Ti2CuN (space group P63/mmc, No. 194) by r²SCAN+rVV10 => mean atomic volume 12.3 Å^3/atom